Computed values

gaseous Ru(CO), name: carbonylruthenium by PBE0-D3(BJ)//ωB97X-D3(BJ) (remark: the singlet is spin-contaminated, so the true gap is probably about twice this) => S–T gap E_singlet − E_triplet (without ZPVE) 0.34 eV
gaseous Ti(NEtMe)⁻, triplet, anion of: (ethylmethylamido)titanium by ωB97M-V//ωB97X-D3(BJ) (remark: the singlet is spin-contaminated, so the true gap is probably about twice this) => S–T gap E_singlet − E_triplet (without ZPVE) 0.42 eV
gaseous TiCl(NH2), name: amidochlorotitanium by PBE0-D3(BJ)//ωB97X-D3(BJ) (remark: the singlet is spin-contaminated, so the true gap is probably about twice this) => S–T gap E_singlet − E_triplet (without ZPVE) 0.40 eV
gaseous Mo(NMe2)3⁻, triplet, anion of: tris(dimethylamido)molybdenum by PBE0-D3(BJ)//ωB97X-D3(BJ) (remark: the singlet is spin-contaminated, so the true gap is probably about twice this) => S–T gap E_singlet − E_triplet (without ZPVE) 0.47 eV
gaseous MoH5⁻, triplet, anion of: molybdenum pentahydride by r2SCAN-D4//ωB97X-D3(BJ) (remark: the singlet is spin-contaminated, so the true gap is probably about twice this) => S–T gap E_singlet − E_triplet (without ZPVE) 0.32 eV
gaseous PbCl⁻, triplet, anion of: lead monochloride by B2GP-PLYP-D3(BJ)//ωB97X-D3(BJ) (remark: the singlet is spin-contaminated, so the true gap is probably about twice this) => S–T gap E_singlet − E_triplet (without ZPVE) 0.23 eV
gaseous MoOCl3⁻, triplet, anion of: trichlorooxomolybdenum by ωB97M-V//ωB97X-D3(BJ) (remark: the singlet is spin-contaminated, so the true gap is probably about twice this) => S–T gap E_singlet − E_triplet (without ZPVE) 0.32 eV
gaseous RuO2Br⁺, triplet, cation of: bromodioxoruthenium by r2SCAN-D4//ωB97X-D3(BJ) (remark: the singlet is spin-contaminated, so the true gap may differ much; a ground state's spin is unsure) => S–T gap E_singlet − E_triplet (without ZPVE) 0.00 eV
gaseous Si2, name: disilicon by ωB97M-V//ωB97X-D3(BJ) (remark: the singlet is spin-contaminated, so the true gap is probably about twice this) => S–T gap E_singlet − E_triplet (without ZPVE) 0.28 eV
gaseous RhOF, name: fluorooxorhodium by r2SCAN-D4//ωB97X-D3(BJ) (remark: the singlet is spin-contaminated, so the true gap is probably about twice this) => S–T gap E_singlet − E_triplet (without ZPVE) 0.00 eV
gaseous SbO2⁺, triplet, cation of: antimony dioxide by B2GP-PLYP-D3(BJ)//ωB97X-D3(BJ) (remark: the singlet is spin-contaminated, so the true gap is probably about twice this; a ground state's spin is unsure) => S–T gap E_singlet − E_triplet (without ZPVE) 0.05 eV
gaseous Mo(iPrCp)2, name: bis(isopropylcyclopentadienyl)molybdenum by r2SCAN-D4//ωB97X-D3(BJ) (remark: the singlet is spin-contaminated, so the true gap is probably about twice this) => S–T gap E_singlet − E_triplet (without ZPVE) 0.28 eV
gaseous TiMe⁺, triplet, cation of: methyltitanium by r2SCAN-D4//ωB97X-D3(BJ) (remark: the singlet is spin-contaminated, so the true gap is probably about twice this) => S–T gap E_singlet − E_triplet (without ZPVE) 0.50 eV
gaseous TaCl3Br⁻, triplet, anion of: bromotrichlorotantalum by PBE0-D3(BJ)//ωB97X-D3(BJ) (remark: the singlet is spin-contaminated, so the true gap may differ much; a ground state's spin is unsure) => S–T gap E_singlet − E_triplet (without ZPVE) 0.23 eV
gaseous CuCp(OH)⁺, triplet, cation of: (cyclopentadienyl)(hydroxo)copper by B2GP-PLYP-D3(BJ)//ωB97X-D3(BJ) (remark: the singlet is spin-contaminated, so the true gap is probably about twice this) => S–T gap E_singlet − E_triplet (without ZPVE) 0.14 eV
gaseous RuF3⁺, triplet, cation of: ruthenium trifluoride by B2GP-PLYP-D3(BJ)//ωB97X-D3(BJ) (remark: the singlet is spin-contaminated, so the true gap is probably about twice this; a ground state's spin is unsure) => S–T gap E_singlet − E_triplet (without ZPVE) 0.36 eV
gaseous Ru(allyl)⁺, triplet, cation of: (allyl)ruthenium by PBE0-D3(BJ)//ωB97X-D3(BJ) (remark: the singlet is spin-contaminated, so the true gap is probably about twice this) => S–T gap E_singlet − E_triplet (without ZPVE) 0.40 eV
gaseous Ge(CF3)⁻, triplet, anion of: (trifluoromethyl)germanium by r2SCAN-D4//ωB97X-D3(BJ) (remark: the singlet is spin-contaminated, so the true gap is probably about twice this) => S–T gap E_singlet − E_triplet (without ZPVE) 0.21 eV
gaseous MoCl3⁺, triplet, cation of: molybdenum trichloride by B2GP-PLYP-D3(BJ)//ωB97X-D3(BJ) (remark: the singlet is spin-contaminated, so the true gap may differ much) => S–T gap E_singlet − E_triplet (without ZPVE) 0.25 eV
gaseous FeH(CO)3⁺, triplet, cation of: tricarbonylhydridoiron by PBE0-D3(BJ)//ωB97X-D3(BJ) (remark: the singlet is spin-contaminated, so the true gap is probably about twice this) => S–T gap E_singlet − E_triplet (without ZPVE) 0.48 eV
gaseous ZrI2, name: zirconium diiodide by B2GP-PLYP-D3(BJ)//ωB97X-D3(BJ) (remark: the singlet is spin-contaminated, so the true gap is probably about twice this) => S–T gap E_singlet − E_triplet (without ZPVE) 0.15 eV
gaseous Ir(NMe2), name: (dimethylamido)iridium by B2GP-PLYP-D3(BJ)//ωB97X-D3(BJ) (remark: the singlet is spin-contaminated, so the true gap is probably about twice this) => S–T gap E_singlet − E_triplet (without ZPVE) 0.24 eV
gaseous RhI2⁻, triplet, anion of: rhodium diiodide by B2GP-PLYP-D3(BJ)//ωB97X-D3(BJ) (remark: the singlet is spin-contaminated, so the true gap is probably about twice this) => S–T gap E_singlet − E_triplet (without ZPVE) 0.45 eV
gaseous TiCp⁺, triplet, cation of: (cyclopentadienyl)titanium by PBE0-D3(BJ)//ωB97X-D3(BJ) (remark: the singlet is spin-contaminated, so the true gap is probably about twice this) => S–T gap E_singlet − E_triplet (without ZPVE) 0.39 eV
gaseous V(OMe)4⁻, triplet, anion of: tetramethoxovanadium by ωB97M-V//ωB97X-D3(BJ) (remark: the singlet is spin-contaminated, so the true gap is probably about twice this) => S–T gap E_singlet − E_triplet (without ZPVE) 0.52 eV
gaseous SCl⁺, triplet, cation of: sulfur monochloride by B2GP-PLYP-D3(BJ)//ωB97X-D3(BJ) (remark: the singlet is spin-contaminated, so the true gap is probably about twice this) => S–T gap E_singlet − E_triplet (without ZPVE) 0.35 eV
gaseous RuMe3⁺, triplet, cation of: trimethylruthenium by B2GP-PLYP-D3(BJ)//ωB97X-D3(BJ) (remark: the singlet is spin-contaminated, so the true gap is probably about twice this) => S–T gap E_singlet − E_triplet (without ZPVE) 0.38 eV
gaseous SiH3OO⁺, triplet, cation of: silylperoxyl radical by PBE0-D3(BJ)//ωB97X-D3(BJ) (remark: the singlet is spin-contaminated, so the true gap is probably about twice this; the ion is at best metastable) => S–T gap E_singlet − E_triplet (without ZPVE) 0.41 eV
gaseous MoSCl2, name: dichlorosulfidomolybdenum by r2SCAN-D4//ωB97X-D3(BJ) (remark: the singlet is spin-contaminated, so the true gap is probably about twice this) => S–T gap E_singlet − E_triplet (without ZPVE) 0.22 eV
gaseous Cu(OH)2⁺, triplet, cation of: dihydroxocopper by ωB97M-V//ωB97X-D3(BJ) (remark: the singlet is spin-contaminated, so the true gap is probably about twice this) => S–T gap E_singlet − E_triplet (without ZPVE) 0.08 eV
gaseous Si(OH)⁻, triplet, anion of: hydroxosilicon by B2GP-PLYP-D3(BJ)//ωB97X-D3(BJ) (remark: the singlet is spin-contaminated, so the true gap is probably about twice this) => S–T gap E_singlet − E_triplet (without ZPVE) 0.17 eV
gaseous CoH(CO)2, name: dicarbonylhydridocobalt by r2SCAN-D4//ωB97X-D3(BJ) (remark: the singlet is spin-contaminated, so the true gap may differ much) => S–T gap E_singlet − E_triplet (without ZPVE) 0.23 eV